crystal	symmetry	system	theory	conduction band minimum below the vacuum level [eV]
ordered W$_{0.5}$Mo$_{0.5}$S$_{2}$	C2/m, no. 12	nanosheet, 2 layers	HSE06 hybrid DFT	3.91
Bi$_{2}$O$_{2}$Se (101) surface	I4/mmm, no. 139	11.1 Å film	PBE+D3(BJ)	3.13
Sb$_{2}$Se$_{2}$Te	R$\bar{3}$m, no. 166	nanosheet, 1 layer	PBEsol+D3	4.60
WS$_{2}$	-	V$_\text{W}^{0}$ in a sheet, 36-atom cell	GGA-PBEsol	5.38
Zn$_{3}$Mg$_{3}$SSe$_{5}$ (010) surface	Cm, no. 8	6.2 Å film	HSE06@PBE	3.35
ordered GeS$_{0.5}$Se$_{0.5}$	Pmc2$_{1}$, no. 26	nanosheet, 1 layer	HSE06@PBE	3.09
Ge$_{2}$Sb$_{2}$Se$_{5}$	P$\bar{3}$m1, no. 164	nanosheet, 1 layer	r2SCAN+rVV10	4.58
CrF$_{3}$ (10$\bar{1}$0) surface	R$\bar{3}$c, no. 167	5.7 Å film	GGA-PBEsol	5.76